Crystal	Symmetry	Theory	Mean Tl Bader volume [Å^3]	Mean Ag Bader volume [Å^3]	Mean Rh Bader volume [Å^3]	Mean F Bader volume [Å^3]
TlAg2RhF6	R-3	DFT (r2SCAN)	26.3	20.4	11.7	12.9